When Cu₅Ge [R32] (biaxially strained by +2.4% in the (0001) plane) is calculated with SevenNet-0 (machine-learned potential), the energy relative to the unstrained cell is 6.475 meV/atom and the mean in-plane stress, positive in tension is 3.440 GPa.

We ran PET-OMat-S (machine-learned potential) on ordered BaGa₀.₅Al₀.₅ [R3m] (ε_biax = +4.5% in the (0001) plane, all other strains zero) and found that its energy relative to the unstrained cell is 24.96 meV/atom and its mean in-plane stress, positive in tension is 1.941 GPa.

When LaNiBi [F-43m] (under +1.2% shear between [001] and [110]) is calculated with AM05, the energy relative to the unstrained cell is 0.309 meV/atom and the shear stress is 0.345 GPa.

We ran PBEsol on ordered Si₀.₅Sn₀.₅ [Imm2] (-1.5% uniaxial strain parallel to [001]) and found that its energy relative to the unstrained cell is 1.414 meV/atom and its uniaxial stress, positive in tension is -0.982 GPa.

When MgIn₂HfO₆ [R3] (-4.5% uniaxial strain parallel to [11-20]) is calculated with SevenNet-l3i5 (machine-learned potential), the energy relative to the unstrained cell is 13.61 meV/atom and the uniaxial stress, positive in tension is -7.362 GPa.

We ran mBEEF on Ruddlesden-Popper Ba₂SnO₄ (+0.5% uniaxial strain parallel to [001]) and found that its energy relative to the unstrained cell is 0.125 meV/atom and its uniaxial stress, positive in tension is 0.721 GPa.

When Ba₂LaNbO₆ [C2/m] (-1% uniaxial strain parallel to [010]) is calculated with PET-MAD-S 1.6+D3(BJ) (machine-learned potential), the energy relative to the unstrained cell is 0.718 meV/atom and the uniaxial stress, positive in tension is -1.429 GPa.

We ran rev-vdW-DF2 on ordered Zr₀.₅Ti₀.₅Te₂ [P2/m] (under +1.8% shear between [010] and [100]) and found that its energy relative to the unstrained cell is 0.586 meV/atom and its shear stress is 0.372 GPa.

When Al₂NP [Pmc2₁] (ε_biax = -3% in the (010) plane, all other strains zero) is calculated with PBEsol, the energy relative to the unstrained cell is 26.36 meV/atom and the mean in-plane stress, positive in tension is -10.02 GPa.

When Ga2BN2P [Imm2] (+2% uniaxial strain along [001], other dimensions held) is calculated with PBEsol, the energy relative to the unstrained cell is 4.162 meV/atom and the uniaxial stress, positive in tension is 5.900 GPa.

We ran PBEsol on half-Heusler TiIrSb [F-43m] (-1.2% uniaxial strain parallel to [110]) and found that its energy relative to the unstrained cell is 1.631 meV/atom and its uniaxial stress, positive in tension is -2.154 GPa.

When ordered Cd₀.₂₅Hg₀.₇₅Te [I-42m] (under +6.75% shear between [001] and [110]) is calculated with PBEsol+D3(BJ), the energy relative to the unstrained cell is 9.214 meV/atom and the shear stress is 1.319 GPa.

We ran MACE-MPA-0 (machine-learned potential) on Y₂Ir₂Cu [Immm] (-3% uniaxial strain parallel to [010]) and found that its energy relative to the unstrained cell is 5.097 meV/atom and its uniaxial stress, positive in tension is -2.825 GPa.

We ran PBEsol on Mg₂Hg₂SSe₃ [P3m1] (biaxially strained by -3% in the (10-10) plane) and found that its energy relative to the unstrained cell is 9.695 meV/atom and its mean in-plane stress, positive in tension is -1.901 GPa.

We ran PBEsol on 15R-ZnS (biaxially strained by +1.6% in the (0001) plane) and found that its energy relative to the unstrained cell is 4.722 meV/atom and its mean in-plane stress, positive in tension is 2.411 GPa.

When Sc₆AlN₇ [Immm] (biaxially strained by +0.8% in the (001) plane) is calculated with r2SCAN, the energy relative to the unstrained cell is 2.199 meV/atom and the mean in-plane stress, positive in tension is 3.959 GPa.